r2SCAN ΔSCF on r2SCAN+rVV10 geometries run on hexagonal La2O3(0001) hydroxylated to 10.0 OH groups/nm², O atom (in C3H7AlO; bonded to C and Al) of the adsorbed product of the step O-H* + O-AlMe(OiPr)* → (O)2Al(OiPr)* + CH4 (earlier: AlMe2(OiPr) monomer binds at O-H and loses Me as CH4), adsorption density 0.83 nm⁻² (remark: not checked against measurements; one of several forms of this termination; the surface is metastable, as it has a lower form; the product may have lower forms) finished: initial-state part of the O 1s shift (relative to O bonded to C and Al in gaseous AlMe2(OiPr)) = -0.89 eV